Simulation summary

Task: estimate the PBEsol ΔSCF on r2SCAN+rVV10 geometries result for a Sb atom (in ClHSSb; bonded to Cl and S, and to O of the surface) of the adsorbed product of the step O-SbCl2* + H2S → O-SbCl(SH)* + HCl (earlier: SbCl3 binds at O-H and loses Cl as HCl) on α-cristobalite SiO2(101) with 4.9 single silanols per nm² (coverage 0.61 per nm²) (remark: its lab check passed, but had no case like this; its calibration, in a metal, may not carry over; the product may have lower forms; less sure, as electrons probably drifted into a level that the hole pulls down).
Answer: Sb 3d5/2 BE (vs. E_vac of the adsorbate-free surface, one-point calibration to experiment) 536.33 eV